In the lab, unstrained SrWO4 (I41/a) shows a refractive index of 1.8719 (at 589 nm, along c). According to G0W0+BSE, tetragonal strontium tungsten oxide SrWO4 (I41/amd, #141) (constrained to the BaWO4 lattice) has a lowest direct exciton binding energy of 2.395 eV, an energy of the first bright exciton of 5.046 eV and a n_BSE(589 nm) of 1.732.
At the HSE06+BSE level, tetragonal SiS2 (I4/mcm, #140) shows a lowest direct exciton binding energy of 0.758 eV, an optical reflectivity at a wavelength of 589 nm of 13.85 % and an index of refraction at 589 nm of 2.185.